First-principles data

the CdPbSSe (112̄0) surface in R3m, rhombohedral (6.1 Å film) was studied in HSE06@PBE, where its electron affinity equals 3.25 eV.
Within WC, the PbSbS₂Br (100) surface in C2/m, monoclinic (6.8 Å film) is found to have an electron affinity of 4.63 eV.
the MgS₂ (112̄0) surface in R3̄m, rhombohedral (3.9 Å film) was studied in DFT-r2SCAN, where its electron affinity equals 3.74 eV.
The (110) surface of γ-CuBr in F-43m (10.1 Å film) was studied in revPBE, where its electron affinity equals 3.37 eV.
Within HSE06@PBE, the NbGaO₄ (001) surface in C2/m, monoclinic (18.9 Å film) is found to have an electron affinity of 2.79 eV.
A 2D sheet of MoW₂S₆ in Cm, monoclinic (1 layer) was studied in PBE+D3(BJ), where its electron affinity equals 3.89 eV.
Within DFT-HSE06, the ZnMgSe₂ (101̄0) surface in P6₃mc, hexagonal (3.5 Å film) is found to have an electron affinity of 2.98 eV.
The (100) surface of LiBiSeTe in Pmn21 (8.9 Å film) was studied in HSE06@PBE, where its electron affinity equals 4.08 eV.
A 2D sheet of BiSnSbTe₄ in R3m, rhombohedral (1 layer) was studied in DFT (LDA), where its electron affinity equals 4.45 eV.
A 2D sheet of Ge₃Si₃P₄As₂ in Cm, monoclinic (1 layer) was studied in r²SCAN+D3(BJ) (remark: doubtful), where its electron affinity equals 3.86 eV.
Within HSE06@PBE, a 2D sheet of MoWSe₄ in Pmmn, orthorhombic (1 layer) is found to have an electron affinity of 3.28 eV.
the AlGa₂As₃ (100) surface in Imm2, orthorhombic (10.1 Å film) was studied in PBE+D3(BJ), where its electron affinity equals 4.17 eV.